- near-interfacial V_O in an amorphous Al2O3/InGa3Zn2O8 bilayer, both layers amorphous, distance to interface 1 = 4.0 Å, in a-InGa3Zn2O8, nearest neighbors 2 × Ga, 1 × In: DFT (r2SCAN) (remark: one site in one model; a metastable level in HSE06; the glass itself may hold the carrier; a nearby site is lower; a lower state of another sort isn't counted; not converged with the cell's size; a lower structure may be missing; the same calculation in HSE06 missed its lab check) (+2/+1) charge transition level above the a-InGa3Zn2O8 VBM 1.71 eV